1. Mn2GaAl2Pb (#99): PBEsol (remark: doubtful: it includes the strain energy of another functional's geometry) enthalpy of formation 0.0 eV atom⁻¹
2. GeC (#194): PET-MAD-S 1.6 (machine-learned potential) (remark: doubtful: it includes the strain energy of another functional's geometry) enthalpy of formation 0.8 eV atom⁻¹
3. CdMn2ZnTe4 (#6): PBE enthalpy of formation -0.3 eV atom⁻¹
4. HfTiVN3 (#156): r2SCAN (remark: doubtful: it includes the strain energy of another functional's geometry) enthalpy of formation -1.7 eV atom⁻¹